DFT results

## Ba2Ir2Al3 in C2/m
r²SCAN results
field gradient Vzz (Ba): -21.7 ×10²¹ V/m²
field gradient's asymmetry (Ba): 0.44
quadrupole coupling size (Ba): 124 MHz
highest NQR line (Ba): 63.9 MHz

## Ca3InGa2 in P4/mmm
r²SCAN results
field gradient Vzz (In): -1.56 ×10²¹ V/m²
field gradient's asymmetry (In): 0.00
quadrupole coupling size (In): 29.1 MHz
highest NQR line (In): 4.86 MHz
field gradient Vzz (Ga): 0.55 ×10²¹ V/m²
field gradient's asymmetry (Ga): 0.00

## Hf3Ga in Cmcm
r²SCAN results
field gradient Vzz (Ga): 9.32 ×10²¹ V/m²
field gradient's asymmetry (Ga): 0.10
quadrupole coupling size (Ga): 38.5 MHz
highest NQR line (Ga): 19.3 MHz

## Pd8Au2Te in Immm
r²SCAN results
field gradient Vzz (Te): 15.7 ×10²¹ V/m²
field gradient's asymmetry (Te): 0.24

## Ca2Zn3InGa4 in P-4m2
r²SCAN results
field gradient Vzz (Ca): 1.21 ×10²¹ V/m²
field gradient's asymmetry (Ca): 0.23
quadrupole coupling size (Ca): 1.19 MHz
highest NQR line (Ca): 0.255 MHz
field gradient Vzz (In): -5.74 ×10²¹ V/m²
field gradient's asymmetry (In): 0.00

## PdRh2S4 in Fd-3m
r²SCAN results
field gradient Vzz (Pd): 0.00 ×10²¹ V/m²
field gradient Vzz (Rh): -4.25 ×10²¹ V/m²
field gradient's asymmetry (Rh): 0.00
field gradient Vzz (S): 1.70 ×10²¹ V/m²
field gradient's asymmetry (S): 0.00
quadrupole coupling size (S): 2.86 MHz

## Cu2V7S12 in P-1
r²SCAN results
field gradient Vzz (Cu): 1.71 ×10²¹ V/m²
field gradient's asymmetry (Cu): 0.85
quadrupole coupling size (Cu): 9.12 MHz
highest NQR line (Cu): 5.08 MHz

## SnTeSe in Pnma
r2SCAN+rVV10 results
field gradient Vzz (Sn): 7.57 ×10²¹ V/m²
field gradient's asymmetry (Sn): 0.79
field gradient Vzz (Te): -63.8 ×10²¹ V/m²
field gradient's asymmetry (Te): 0.07
field gradient Vzz (Se): -6.60 ×10²¹ V/m²
field gradient's asymmetry (Se): 0.56

## Sc6MgSb2 in P-62m
r²SCAN results
field gradient Vzz (Mg): 0.93 ×10²¹ V/m²
field gradient's asymmetry (Mg): 0.00
quadrupole coupling size (Mg): 4.47 MHz
highest NQR line (Mg): 1.34 MHz
field gradient Vzz (Sb): 2.21 ×10²¹ V/m²
field gradient's asymmetry (Sb): 0.00

## RhBiAs in P21/c
r²SCAN results
field gradient Vzz (Rh): -3.91 ×10²¹ V/m²
field gradient's asymmetry (Rh): 0.85
field gradient Vzz (Bi): -24.5 ×10²¹ V/m²
field gradient's asymmetry (Bi): 0.94
quadrupole coupling size (Bi): 250 MHz
highest NQR line (Bi): 38.4 MHz

## Pt3GaB in P21/m
r²SCAN results
field gradient Vzz (Ga): 8.85 ×10²¹ V/m²
field gradient's asymmetry (Ga): 0.79
quadrupole coupling size (Ga): 36.6 MHz
highest NQR line (Ga): 20.1 MHz
field gradient Vzz (B): 0.74 ×10²¹ V/m²
field gradient's asymmetry (B): 0.41

## Li2PuPN in I4/mcm
r²SCAN results
field gradient Vzz (Li): -0.196 ×10²¹ V/m²
field gradient's asymmetry (Li): 0.14
quadrupole coupling size (Li): 0.189 MHz
highest NQR line (Li): 0.095 MHz
field gradient Vzz (P): 0.93 ×10²¹ V/m²
field gradient's asymmetry (P): 0.10